First-principles data

Within r2SCAN+rVV10, RbK2LaCl6 (rubidium potassium lanthanum chloride) (R3, #146) is found to have an E$_{f}$ of -2.48 eV atom⁻¹.
Within r2SCAN, Sc$_{5}$Co$_{5}$Ga (Cmcm) is found to have an E$_{f}$ of -0.25 eV atom⁻¹.
Within r2SCAN, Zr$_{2}$GeSiSe$_{2}$ (P$\bar{4}$m2) is found to have an E$_{f}$ of -1.19 eV atom⁻¹.
thallium zinc phosphate (P2$_{1}$) was studied in r2SCAN, where its E$_{f}$ equals -2.00 eV atom⁻¹.
ScZrMnCo3 (R3m) was studied in r2SCAN, where its E$_{f}$ equals -0.26 eV atom⁻¹.
RbBa$_{2}$PuO$_{6}$ (P2$_{1}$/c) was studied in r2SCAN+U, where its E$_{f}$ equals -2.72 eV atom⁻¹.
YRh$_{2}$GeSi (P4/nmm) was studied in r2SCAN, where its E$_{f}$ equals -1.03 eV atom⁻¹.
YbIrO$_{3}$ (Cmcm) was studied in r2SCAN, where its E$_{f}$ equals -2.09 eV atom⁻¹.